Ga2Mg6Pt (#189), copper incorporated on the platinum sublattice, with 25% copper; DFT (r2SCAN); density of states N(E) averaged over approximately E_F ± 0.4 eV 0.325 states/eV per atom
Cu6PdPt5 (#10); hybrid DFT (HSE06); density of states N(E) averaged over approximately E_F ± 0.4 eV 0.474 states/eV per atom
δ-Al3Ni2; DFT (r2SCAN); density of states N(E) averaged over approximately E_F ± 0.4 eV 0.261 states/eV per atom
C11b AlCr2 (#139); PBEsol+SOC; density of states N(E) averaged over approximately E_F ± 0.4 eV 0.778 states/eV per atom
Nb3VB4 (Pc); r2SCAN+D3(BJ); density of states N(E) averaged over approximately E_F ± 0.4 eV 0.292 states/eV per atom
Mg3Pt12Ag (P4/mmm), neutral N interstitial, 32-atom cell; r2SCAN-L; density of states N(E) averaged over approximately E_F ± 0.4 eV 0.721 states/eV per atom
MgMoPt6 (#123); hybrid DFT (HSE06); density of states N(E) averaged over approximately E_F ± 0.4 eV 0.482 states/eV per atom
MgYCu2 (Fm-3m); HLE17 (remark: doubtful: the k-mesh, or the interpolation on it, may be too coarse); density of states N(E) averaged over approximately E_F ± 0.4 eV 0.729 states/eV per atom
AgAu7CuSn2 (#8); DFT (r2SCAN); density of states N(E) averaged over approximately E_F ± 0.4 eV 0.305 states/eV per atom
Ca3InO (#221), sodium incorporated on the calcium sublattice, with 4.17% sodium; DFT (r2SCAN); density of states N(E) averaged over approximately E_F ± 0.4 eV 0.508 states/eV per atom
Cu2Yb (#194), gold incorporated on the copper sublattice (site 2 of 2), with 12.5% gold; hybrid DFT (HSE06); density of states N(E) averaged over approximately E_F ± 0.4 eV 0.391 states/eV per atom
N7Nb4Ta3 (#38); HSE12; density of states N(E) averaged over approximately E_F ± 0.4 eV 0.027 states/eV per atom
Y5Si3 (P63/mcm), As substituting for Si, 1 in 12; hybrid DFT (HSE06); density of states N(E) averaged over approximately E_F ± 0.4 eV 0.447 states/eV per atom
Ta3Ti2VC6 (P-1), Nb substituting for Ta (site 2 of 2), 1 in 6; DFT (r2SCAN); density of states N(E) averaged over approximately E_F ± 0.4 eV 0.341 states/eV per atom
AlCa2Cu4Ge3 (#115), neutral germanium-site vacancy (5-fold site), simulation box of 30 atoms; r2SCAN+SOC; density of states N(E) averaged over approximately E_F ± 0.4 eV 0.382 states/eV per atom
YbMgGe (Pnma); LAK; density of states N(E) averaged over approximately E_F ± 0.4 eV 0.092 states/eV per atom
C5Nb9Ta (#156), boron incorporated on the carbon sublattice (site 2 of 5), with 6.67% boron; r2SCAN+SOC; density of states N(E) averaged over approximately E_F ± 0.4 eV 0.428 states/eV per atom
HfCo5 (F-43m), Cu substituting for Co (16-fold site), 1 in 20; DFT (PBEsol); density of states N(E) averaged over approximately E_F ± 0.4 eV 1.337 states/eV per atom; DOS spin polarization near E_F -63.70 %; net spin magnetisation per cell 23.68 μB; max. atomic spin moment m_s 1.635 μB
Cu3Ga2Sc (#194); OFR2; density of states N(E) averaged over approximately E_F ± 0.4 eV 0.363 states/eV per atom
Al3Mg3Zn (#176), mercury incorporated on the aluminum sublattice, 1-in-12 replacement; hybrid DFT (HSE06) (remark: doubtful); density of states N(E) averaged over approximately E_F ± 0.4 eV 0.310 states/eV per atom
Au2PtSc4Zn (#166), gallium incorporated on the platinum sublattice, 1-in-4 replacement; DFT (r2SCAN); density of states N(E) averaged over approximately E_F ± 0.4 eV 0.661 states/eV per atom
Cs2F5Hg (#123); optB88-vdW; density of states N(E) averaged over approximately E_F ± 0.4 eV 0.446 states/eV per atom
Al3FeRu4 (#123), cobalt incorporated on the iron sublattice, 1-in-4 replacement; DFT (r2SCAN); density of states N(E) averaged over approximately E_F ± 0.4 eV 0.635 states/eV per atom; DOS spin polarization near E_F -5.72 %; net spin magnetisation per cell 0.416 μB; max. atomic spin moment m_s 2.783 μB
Zr2Co2Al (Immm); DFT (PBEsol); density of states N(E) averaged over approximately E_F ± 0.4 eV 0.915 states/eV per atom
As3Ga4N (#38), zinc incorporated on the gallium sublattice (next to 2 N), 1-in-16 replacement; DFT (r2SCAN); density of states N(E) averaged over approximately E_F ± 0.4 eV 0.159 states/eV per atom
purple plague (AuAl2) (Fm-3m), Nb substituting for Al, 1 in 16; vdW-DF-C09; density of states N(E) averaged over approximately E_F ± 0.4 eV 0.308 states/eV per atom
BaO8P2Sc (#164), silicon incorporated on the phosphorus sublattice, 1-in-6 replacement; hybrid DFT (HSE06); density of states N(E) averaged over approximately E_F ± 0.4 eV 0.580 states/eV per atom
TiMo5PtAl (Pmm2), neutral Al-on-Ti antisite, 32-atom cell; r2SCAN+SOC; density of states N(E) averaged over approximately E_F ± 0.4 eV 0.828 states/eV per atom
Co3PtPd (R3m), neutral Pt-on-Pd antisite, 35-atom cell; r2SCAN+rVV10; density of states N(E) averaged over approximately E_F ± 0.4 eV 0.882 states/eV per atom; DOS spin polarization near E_F -66.97 %; net spin magnetisation per cell 44.46 μB; max. atomic spin moment m_s 2.102 μB
AuNi5Te8 (#119), zinc incorporated on the nickel sublattice (4-fold site), 1-in-10 replacement; DFT (PBEsol); density of states N(E) averaged over approximately E_F ± 0.4 eV 0.605 states/eV per atom
GeSi3W2 (#11), neutral silicon-site vacancy (site 1 of 3), simulation box of 24 atoms; DFT (r2SCAN); density of states N(E) averaged over approximately E_F ± 0.4 eV 0.333 states/eV per atom
CsCuAs (C2/m); DFT-LDA; density of states N(E) averaged over approximately E_F ± 0.4 eV 0.636 states/eV per atom